DFT results

Calculations on cobalt on the gallium site (CoGa) in β-gallium(III) oxide in C2/m, No. 12 (Ga site in a shell of 6 O, mean radius 2.00 Å, charge states 0 and -1 with net moments of 0 μB and 1 μB respectively, the -1 state being metastable) with HISS + one-dimensional multiphonon theory with HSE06 coupling (remark: the spin is unsure; a lower electronic state was found; a real capture probably passes through an excited state; other routes probably dominate; depends on where the coupling is taken; such values missed their lab check badly, and real capture can be far faster) yield a direct MPE electron capture cross section at 300 K (initial charge 0) of 4.8e-18 cm². Calculations on the silicon–hydrogen complex (Si<sub>N</sub>–H<sub>i</sub>) in β-silicon nitride (N site in a shell of 3 Si, mean radius 1.74 Å, charge states +2 and +1 with net moments of 0 μB and 1 μB respectively, the +2 state being metastable) with HSE06 + one-dimensional multiphonon theory (remark: one charge is never the lowest (negative U); the pair isn't bound at some charges; from an extrapolated curve; other routes probably dominate; depends on where the coupling is taken; such values missed their lab check badly, and real capture can be far faster) yield a direct MPE electron capture cross section at 300 K (initial charge +2) of 2.7e-23 cm², a direct MPE electron capture cross section at 150 K (initial charge +2) of 1.1e-23 cm², a direct MPE electron capture cross section at 450 K (initial charge +2) of 1.1e-22 cm², a direct multiphonon electron capture coefficient at 300 K for the defect in charge state +2 of 3.7e-16 cm³/s and an E<sub>a</sub> of the electron capture cross section around 300 K, defect initially in charge state +2 of 0.07 eV. With DD-r2SCAN + one-dimensional multiphonon theory with HSE06 coupling, we obtain for the hafnium–oxygen complex (Hf<sub>In</sub>–O<sub>i</sub>) in InGaZnO<sub>4</sub> (IGZO) in P2/m, No. 10 (cation-ordered structure, In site coordinated by 6 O, average distance 2.19 Å, total magnetic moment 1 μB for q = +2 and 0 μB for q = +1) (remark: other routes probably dominate; such values missed their lab check badly, and real capture can be far faster) a direct MPE electron capture cross section at 300 K (initial charge +2) of 1.2e-21 cm². With DD-r2SCAN + one-dimensional multiphonon theory with HSE06 coupling, we obtain for phosphorus on the aluminum site (PAl) in AlN (aluminum nitride) (total spin moment of 1 μB in the +1 charge state and 0 μB in the 0 charge state, with a metastable structure in the +1 charge state) (remark: one charge is never the lowest (negative U); depends on where the coupling is taken; such values missed their lab check badly, and real capture can be far faster) a direct MPE hole capture cross section at 300 K (initial charge 0) of 2.2e-23 cm². Calculations on the gold–selenium complex (AuSi–SeSi) in Si (silicon) (total spin moment of 2 μB in the +1 charge state and 1 μB in the 0 charge state) with DD-r2SCAN + one-dimensional multiphonon theory with HSE06 coupling (remark: the spin is unsure; from an extrapolated curve; such values missed their lab check badly, and real capture can be far faster) yield a direct MPE hole capture cross section at 300 K (initial charge 0) of 3.7e-17 cm². With HISS + one-dimensional multiphonon theory with HSE06 coupling, we obtain for Cu on Zr's site in monoclinic ZrO2 in P21/c (net spin 1 μB at charge -2 and 0 μB at charge -3) (remark: such values missed their lab check badly, and real capture can be far faster) a direct MPE electron capture cross section at 300 K (initial charge -2) of 1.2e-19 cm². Calculations on the iron–fluorine complex (Fe<sub>Ga</sub>–F<sub>i</sub>) in GaN (gallium nitride) (total spin moment of 3 μB in the +1 charge state and 4 μB in the 0 charge state, with a metastable structure in the +1 charge state) with HISS + one-dimensional multiphonon theory with HSE06 coupling (remark: the same atoms are lower as another defect; the pair isn't bound at some charges; from an extrapolated curve; near or past the s-wave limit, so it only shows fast capture; such values missed their lab check badly, and real capture can be far faster) yield a direct MPE hole capture cross section at 300 K (initial charge 0) of 3.6e-14 cm². With DD-r2SCAN + one-dimensional multiphonon theory with HSE06 coupling, we obtain for tungsten on the aluminum site (WAl) in corundum (aluminum oxide) (total spin moment of 2 μB in the -1 charge state and 1 μB in the -2 charge state) (remark: one charge is never the lowest (negative U); a lower state was found; such values missed their lab check badly, and real capture can be far faster) a direct MPE electron capture cross section at 300 K (initial charge -1) of 1.2e-17 cm². With HSE06 + one-dimensional multiphonon theory, we obtain for Nb on Hf's site next to interstitial H in monoclinic HfO2 in P21/c (net spin 1 μB at charge +1 and 0 μB at charge 0, in a metastable form at charge +1) (remark: a lower electronic state was found; one vibration describes it poorly; the host also self-traps holes; such values missed their lab check badly, and real capture can be far faster) a direct MPE hole capture cross section at 300 K (initial charge 0) of 1.8e-17 cm², a direct MPE hole capture cross section at 150 K (initial charge 0) of 2.1e-17 cm², a direct MPE hole capture cross section at 450 K (initial charge 0) of 2.1e-17 cm², a hole capture coefficient C<sub>p</sub> at 300 K by direct multiphonon capture, initial charge state 0 of 1.2e-10 cm³/s and a local Arrhenius activation energy of the cross-section for capturing a hole at charge 0, near 300 K of 0.00 eV. Calculations on the phosphorus–vacancy complex (PSi–VSi) in 4H-silicon carbide (Si(h) and Si(k) sites, total magnetization 1 μ_B (q = -2) and 0 μ_B (q = -3)) with r2SCAN + one-dimensional multiphonon theory with HSE06 coupling (remark: such values missed their lab check badly, and real capture can be far faster) yield a direct MPE electron capture cross section at 300 K (initial charge -2) of 1e-20 cm². Calculations on arsenic on the selenium site (AsSe) in ZnSe (zinc selenide) (total spin moment of 0 μB in the +1 charge state and 1 μB in the 0 charge state) with HISS + one-dimensional multiphonon theory with HSE06 coupling (remark: a lower electronic state was found; one vibration describes it poorly; such values missed their lab check badly, and real capture can be far faster) yield a direct MPE hole capture cross section at 300 K (initial charge 0) of 6.4e-16 cm². Calculations on a titanium vacancy (VTi) in rutile (titanium dioxide) (total spin moment of 2 μB in the 0 charge state and 1 μB in the -1 charge state) with DD-r2SCAN + one-dimensional multiphonon theory with HSE06 coupling (remark: one charge is never the lowest (negative U); one vibration describes it poorly; depends on the cell's size; from an extrapolated curve; other routes probably dominate; such values missed their lab check badly, and real capture can be far faster) yield a direct MPE electron capture cross section at 300 K (initial charge 0) of 1.5e-18 cm². Calculations on nickel on the aluminum site (NiAl) in rhombohedral LAO in R-3c, No. 167 (total spin moment of 1 μB in the 0 charge state and 2 μB in the -1 charge state) with HSE06 + one-dimensional multiphonon theory (remark: from an extrapolated curve; other routes probably dominate; such values missed their lab check badly, and real capture can be far faster) yield a direct MPE hole capture cross section at 300 K (initial charge -1) of 3e-15 cm², a direct MPE hole capture cross section at 150 K (initial charge -1) of 4.9e-15 cm², a direct MPE hole capture cross section at 450 K (initial charge -1) of 2.3e-15 cm², a hole capture coefficient C<sub>p</sub> at 300 K by direct multiphonon capture, initial charge state -1 of 2.1e-08 cm³/s and a local Arrhenius activation energy of the cross-section for capturing a hole at charge -1, near 300 K of -0.02 eV. With DD-r2SCAN + one-dimensional multiphonon theory with HSE06 coupling, we obtain for N on As's site next to a vacancy of As in zinc-blende GaAs in F-43m (net spin 0 μB at charge +1 and 1 μB at charge 0) (remark: one charge is never the lowest (negative U); such values missed their lab check badly, and real capture can be far faster) a direct MPE hole capture cross section at 300 K (initial charge 0) of 1.7e-15 cm². With DD-r2SCAN + one-dimensional multiphonon theory with HSE06 coupling, we obtain for the vacancy–hydrogen complex (V<sub>Zn</sub>–H<sub>i</sub>) in ZnO (zinc oxide) (total spin moment of 2 μB in the +1 charge state and 1 μB in the 0 charge state) (remark: the carrier changes its orbital on the way; from an extrapolated curve; other routes probably dominate; such values missed their lab check badly, and real capture can be far faster) a direct MPE electron capture cross section at 300 K (initial charge +1) of 1.8e-22 cm². With DD-r2SCAN + one-dimensional multiphonon theory with HSE06 coupling, we obtain for antimony on the lanthanum site (SbLa) in hexagonal lanthana in P-3m1, No. 164 (total spin moment of 1 μB in the +1 charge state and 0 μB in the 0 charge state) (remark: one charge is never the lowest (negative U); the host also self-traps holes; from an extrapolated curve; depends on where the coupling is taken; such values missed their lab check badly, and real capture can be far faster) a direct MPE hole capture cross section at 300 K (initial charge 0) of 2.5e-18 cm². Calculations on niobium on the indium site (NbIn) in InP (indium phosphide) (total spin moment of 1 μB in the +1 charge state and 2 μB in the 0 charge state) with r2SCAN + one-dimensional multiphonon theory with HSE06 coupling (remark: other routes probably dominate; depends on where the coupling is taken; such values missed their lab check badly, and real capture can be far faster) yield a direct MPE electron capture cross section at 300 K (initial charge +1) of 1.2e-22 cm². Calculations on zinc on the indium site (ZnIn) in c-indium(III) oxide (indium site having 6 oxygen neighbours, mean distance 2.19 Å, excess of spin-up over spin-down worth 2 μB at charge +1 and 1 μB at charge 0) with HSE06 + one-dimensional multiphonon theory (remark: the same atoms are lower as another defect; from an extrapolated curve; other routes probably dominate; such values missed their lab check badly, and real capture can be far faster) yield a direct MPE electron capture cross section at 300 K (initial charge +1) of 2.7e-17 cm², a direct MPE electron capture cross section at 150 K (initial charge +1) of 7.8e-18 cm², a direct MPE electron capture cross section at 450 K (initial charge +1) of 7e-17 cm², a direct multiphonon electron capture coefficient at 300 K for the defect in charge state +1 of 6.7e-10 cm³/s and an E<sub>a</sub> of the electron capture cross section around 300 K, defect initially in charge state +1 of 0.06 eV. Calculations on Cd on Sn's site in rutile SnO2 in P42/mnm (net spin 1 μB at charge -1 and 0 μB at charge -2) with HSE06 + one-dimensional multiphonon theory (remark: from an extrapolated curve; other routes probably dominate; depends on where the coupling is taken; such values missed their lab check badly, and real capture can be far faster) yield a direct MPE hole capture cross section at 300 K (initial charge -2) of 4.6e-21 cm², a direct MPE hole capture cross section at 150 K (initial charge -2) of 5.3e-21 cm², a direct MPE hole capture cross section at 450 K (initial charge -2) of 6.1e-21 cm², a hole capture coefficient C<sub>p</sub> at 300 K by direct multiphonon capture, initial charge state -2 of 4.6e-14 cm³/s and a local Arrhenius activation energy of the cross-section for capturing a hole at charge -2, near 300 K of 0.01 eV. With DD-r2SCAN + one-dimensional multiphonon theory with HSE06 coupling, we obtain for palladium on the magnesium site (PdMg) in MgO (magnesium oxide) (total spin moment of 1 μB in the +1 charge state and 2 μB in the 0 charge state) (remark: the carrier changes its orbital on the way; from an extrapolated curve; other routes probably dominate; such values missed their lab check badly, and real capture can be far faster) a direct MPE hole capture cross section at 300 K (initial charge 0) of 7e-22 cm². With DD-r2SCAN + one-dimensional multiphonon theory with HSE06 coupling, we obtain for a gallium antisite on the phosphorus site (GaP) in GaP (gallium phosphide) (total spin moment of 1 μB in the -1 charge state and 0 μB in the -2 charge state) (remark: other routes probably dominate; such values missed their lab check badly, and real capture can be far faster) a direct MPE electron capture cross section at 300 K (initial charge -1) of 2.6e-24 cm². With DD-r2SCAN + one-dimensional multiphonon theory with HSE06 coupling, we obtain for interstitial H in ZrSiO4 in I41/amd (net spin 1 μB at charge 0 and 0 μB at charge -1, in a metastable form at charge 0) (remark: one charge is never the lowest (negative U); one vibration describes it poorly; other routes probably dominate; such values missed their lab check badly, and real capture can be far faster) a direct MPE hole capture cross section at 300 K (initial charge -1) of 7e-21 cm². Calculations on C on B's site in BN in F-43m (net spin 1 μB at charge 0 and 0 μB at charge -1) with r2SCAN + one-dimensional multiphonon theory with HSE06 coupling (remark: one charge is never the lowest (negative U); from an extrapolated curve; other routes probably dominate; such values missed their lab check badly, and real capture can be far faster) yield a direct MPE hole capture cross section at 300 K (initial charge -1) of 2.3e-16 cm². With r2SCAN + one-dimensional multiphonon theory with HSE06 coupling, we obtain for the sulfur–hydrogen complex (S<sub>O</sub>–H<sub>i</sub>) in α-quartz silica (total spin moment of 1 μB in the 0 charge state and 0 μB in the -1 charge state, with a metastable structure in the -1 charge state) (remark: one charge is never the lowest (negative U); the carrier moves to other atoms on the way, and a lower barrier may exist; one vibration describes it poorly; other routes probably dominate; such values missed their lab check badly, and real capture can be far faster) a direct MPE hole capture cross section at 300 K (initial charge -1) of 1.2e-19 cm². Calculations on W on Ge's site in rutile GeO2 in P42/mnm (net spin 1 μB at charge +1 and 2 μB at charge 0) with r2SCAN + one-dimensional multiphonon theory with HSE06 coupling (remark: one charge would lose its carrier to a band; other routes probably dominate; depends on where the coupling is taken; such values missed their lab check badly, and real capture can be far faster) yield a direct MPE electron capture cross section at 300 K (initial charge +1) of 2.3e-22 cm². With HSE06 + one-dimensional multiphonon theory, we obtain for an oxygen–zirconium divacancy (VO–VZr) in ordered Hf<sub>0.5</sub>Zr<sub>0.5</sub>O<sub>2</sub> in Pc, No. 7 (2Hf+1Zr-coordinated O site (mean 2.11 Å), net spin polarization 1 μB in the +1 charge state and 0 μB in the 0 charge state, 0 state taken in its metastable configuration) (remark: the host also self-traps holes; near or past the s-wave limit, so it only shows fast capture; such values missed their lab check badly, and real capture can be far faster) a direct MPE hole capture cross section at 300 K (initial charge 0) of 3.1e-14 cm², a direct MPE hole capture cross section at 150 K (initial charge 0) of 4.9e-14 cm², a direct MPE hole capture cross section at 450 K (initial charge 0) of 2.2e-14 cm², a hole capture coefficient C<sub>p</sub> at 300 K by direct multiphonon capture, initial charge state 0 of 2.3e-07 cm³/s and a local Arrhenius activation energy of the cross-section for capturing a hole at charge 0, near 300 K of -0.02 eV.